First-principles data

## Co2Ni2Cu3 [R3m]
PET-OMat-S (machine-learned potential) results
shear modulus (Hill average): 73.79 GPa
Young's modulus (Hill average): 193.9 GPa
elastic constant C11: 305.2 GPa
elastic constant C12: 123.0 GPa
elastic constant C13: 98.56 GPa
elastic constant C33: 311.6 GPa

## ordered Cs₀.₅Rb₀.₅InBr₂ [C2]
MACE-MPA-0 (machine-learned potential) results
remark: doubtful: it relaxed to a cell whose proportions differ from the given one's by over 8%
shear modulus (Hill average): 3.59 GPa
Young's modulus (Hill average): 9.44 GPa
highest zone-centre vibration of the computed cell: 99.16 cm⁻¹
energy of mixing from CsInBr2 and RbInBr2 in the C2/c structure: 4.010 meV/atom
Poisson's ratio (Hill average): 0.316
longitudinal speed of sound in a polycrystal: 1.934 km/s

## S₂Se₃TeW₃ [Cm]
PET-OMat-S+D3(BJ) (machine-learned potential) results
shear modulus (Hill average): 34.59 GPa
Young's modulus (Hill average): 85.72 GPa
highest zone-centre vibration of the computed cell: 399.2 cm⁻¹
energy of mixing from W3S5Te and W3Se5Te in the Cm structure: 5.493 meV/atom
Poisson's ratio (Hill average): 0.239

## IrRhIn2 [Fm-3m]
PET-MAD-S 1.6 (machine-learned potential) results
shear modulus (Hill average): 44.39 GPa
Young's modulus (Hill average): 121.6 GPa
elastic constant C11: 179.4 GPa
elastic constant C12: 144.4 GPa
elastic constant C44: 81.26 GPa
Poisson's ratio (Hill average): 0.370

## Bi₅La₆Sb [C2/m]
PET-OMat-S (machine-learned potential) results
shear modulus (Hill average): 23.10 GPa
Young's modulus (Hill average): 59.46 GPa
Poisson's ratio (Hill average): 0.287
longitudinal speed of sound in a polycrystal: 3.200 km/s
transverse speed of sound in a polycrystal: 1.749 km/s
elastic Debye temperature: 174.8 K

## Nb₂VW₉ [Immm]
r2SCAN meta-GGA results
shear modulus (Hill average): 125.3 GPa
Young's modulus (Hill average): 327.8 GPa
energy of mixing from VW3 and NbW3 in the Fm-3m structure: 9.131 meV/atom
Poisson's ratio (Hill average): 0.308
longitudinal speed of sound in a polycrystal: 5.246 km/s
transverse speed of sound in a polycrystal: 2.765 km/s

## ordered In₀.₅GaAl₀.₅S₃ [C2/c]
DFT (PBEsol) results
shear modulus (Hill average): 33.05 GPa
Young's modulus (Hill average): 86.08 GPa
Poisson's ratio (Hill average): 0.302
longitudinal speed of sound in a polycrystal: 5.456 km/s
transverse speed of sound in a polycrystal: 2.905 km/s

## ordered Ba₂C₂Br₀.₅Cl₀.₅ [C2]
MACE-MPA-0 (machine-learned potential) results
shear modulus (Hill average): 14.08 GPa
Young's modulus (Hill average): 36.95 GPa
highest zone-centre vibration of the computed cell: 1582 cm⁻¹
energy of mixing from Ba2C2Br and Ba2C2Cl in the C2/c structure: 1.612 meV/atom
Poisson's ratio (Hill average): 0.312
longitudinal speed of sound in a polycrystal: 3.442 km/s

## In3GaN4 [I-42m]
r2SCAN meta-GGA results
shear modulus (Hill average): 65.80 GPa
Young's modulus (Hill average): 172.3 GPa
elastic constant C11: 200.3 GPa
elastic constant C12: 126.2 GPa
elastic constant C13: 126.9 GPa
elastic constant C33: 196.3 GPa

## CoCu₃Ti₄ [I4mm]
PET-OMat-S (machine-learned potential) results
shear modulus (Hill average): 58.48 GPa
Young's modulus (Hill average): 153.0 GPa
elastic constant C11: 230.6 GPa
elastic constant C12: 68.10 GPa
elastic constant C13: 105.2 GPa
elastic constant C33: 179.3 GPa

## CoRhF6 [R-3]
CHGNet 0.3.0 (machine-learned potential) results
shear modulus (Hill average): 16.60 GPa
Young's modulus (Hill average): 39.91 GPa
elastic constant C11: 40.07 GPa
elastic constant C12: 1.43 GPa
elastic constant C13: 19.52 GPa
elastic constant C33: 53.99 GPa

## Al₃Cu₂Mo [Imm2]
PET-OMat-S (machine-learned potential) results
shear modulus (Hill average): 55.56 GPa
Young's modulus (Hill average): 146.1 GPa
highest zone-centre vibration of the computed cell: 363.2 cm⁻¹
Poisson's ratio (Hill average): 0.315
longitudinal speed of sound in a polycrystal: 5.877 km/s
transverse speed of sound in a polycrystal: 3.054 km/s